DFT results

NTiZr in Pmn2_1 by PET-MAD-S 1.6 (machine-learned potential) -> formation energy -1.40 eV/atom